silver pyrotungstate (#2) by AMSET (on r2SCAN's bands) (remark: relaxed again to a volume 8% smaller than its try's) -> electron drift mobility in the photodiode 3.5 cm² V⁻¹ s⁻¹, hole drift mobility in the photodiode 1.2 cm² V⁻¹ s⁻¹
germanium ditelluride (#14) by AMSET (on r2SCAN's bands) -> electron drift mobility in the photodiode 20.7 cm² V⁻¹ s⁻¹, hole drift mobility in the photodiode 36.6 cm² V⁻¹ s⁻¹
BeZnSi2P4 (I-42m), wavelength: 940, thickness: 600, diameter: 5, bias: 1.2, gap: HSE06, bands: hse06 by AMSET (on HSE06's bands) -> electron drift mobility in the photodiode 539.1 cm² V⁻¹ s⁻¹, hole drift mobility in the photodiode 582.9 cm² V⁻¹ s⁻¹
AsPO5 (#19) by AMSET (on r2SCAN's bands) -> electron drift mobility in the photodiode 80.0 cm² V⁻¹ s⁻¹, hole drift mobility in the photodiode 3.6 cm² V⁻¹ s⁻¹
BeGeN2 (#33) by AMSET (on HSE06's bands) -> electron drift mobility in the photodiode 854.6 cm² V⁻¹ s⁻¹, hole drift mobility in the photodiode 129.6 cm² V⁻¹ s⁻¹
anti-PbCl2-type dirubidium sulfide, wavelength: 266, thickness: 1000, diameter: 30, bias: 2, gap: G0W0, bands: semilocal by AMSET (on r2SCAN's bands) -> electron drift mobility in the photodiode 25.8 cm² V⁻¹ s⁻¹, hole drift mobility in the photodiode 1.0 cm² V⁻¹ s⁻¹
Zn2Ge3O8 (P4332), wavelength: 248, thickness: 2000, diameter: 80, bias: 5, gap: HSE06, bands: semilocal, electron mobility: 70 by a device simulation on DFT inputs (remark: with an input set by hand) -> electron drift mobility in the photodiode 70.0 cm² V⁻¹ s⁻¹
stannic selenide (#14) by AMSET (on r2SCAN's bands) -> electron drift mobility in the photodiode 81.9 cm² V⁻¹ s⁻¹, hole drift mobility in the photodiode 2.4 cm² V⁻¹ s⁻¹
scheelite-type silver pertechnetate by AMSET (on r2SCAN's bands) -> electron drift mobility in the photodiode 6.8 cm² V⁻¹ s⁻¹, hole drift mobility in the photodiode 1.4 cm² V⁻¹ s⁻¹
AsIO5 (C2/c), wavelength: 248, thickness: 2000, diameter: 80, bias: 5, gap: HSE06, bands: semilocal by AMSET (on r2SCAN's bands) -> electron drift mobility in the photodiode 18.8 cm² V⁻¹ s⁻¹, hole drift mobility in the photodiode 10.4 cm² V⁻¹ s⁻¹
HP-bismuth trioxide by AMSET (on r2SCAN's bands) -> electron drift mobility in the photodiode 65.2 cm² V⁻¹ s⁻¹, hole drift mobility in the photodiode 6.1 cm² V⁻¹ s⁻¹
LaPtBr (#164), wavelength: 530, thickness: 600, diameter: 10, bias: 0.5, gap: HSE06, bands: hse06 by AMSET (on HSE06's bands) -> electron drift mobility in the photodiode 1.7 cm² V⁻¹ s⁻¹, hole drift mobility in the photodiode 1.9 cm² V⁻¹ s⁻¹
HfS2 (P-3m1), wavelength: 193, thickness: 2000, diameter: 80, bias: 5, gap: HSE06, bands: semilocal by AMSET (on r2SCAN's bands) -> electron drift mobility in the photodiode 24.5 cm² V⁻¹ s⁻¹, hole drift mobility in the photodiode 20.6 cm² V⁻¹ s⁻¹
AgAsS2 (R-3) by AMSET (on r2SCAN's bands) -> electron drift mobility in the photodiode 13.1 cm² V⁻¹ s⁻¹, hole drift mobility in the photodiode 7.9 cm² V⁻¹ s⁻¹
BaCuScS3 (#63) by AMSET (on r2SCAN's bands) -> electron drift mobility in the photodiode 21.5 cm² V⁻¹ s⁻¹, hole drift mobility in the photodiode 17.0 cm² V⁻¹ s⁻¹
B1 sodium bromide by AMSET (on r2SCAN's bands) -> electron drift mobility in the photodiode 26.1 cm² V⁻¹ s⁻¹, hole drift mobility in the photodiode 2.0 cm² V⁻¹ s⁻¹